DFT results

With r2SCAN, we obtain for Mg3NbO4 (I-43m) a calculated energy gap of 1.22 eV.

With r2SCAN, we obtain for MoBaO3 (R-3m, no. 166) a highest magnetic moment on any atom of 0.70 μ_B, a magnetization of 0.00 T, a spin polarization ratio at the Fermi energy (absolute value) of 0.00 % and an energy advantage of parallel spin alignment over the best alternative arrangement of -28 meV per magnetic atom.